First-principles data

formula, system, theory, theoretical Eg (direct) [eV], experimental value
YLF (LiYF4), "(001) surface, slab thickness = 5.3 Å", HSE06, 8.934, bulk LiYF4 (I41/a): optical gap = 10.5 eV (host band transition energy)